First-principles data

LDA predicts that orthorhombic NbVO4 (Pmc2_1) (remark: doubtful: it includes the strain energy of another functional's geometry) has an energy of mixing from VO2 and NbO2 in the Pnma structure of -6.147 meV/atom.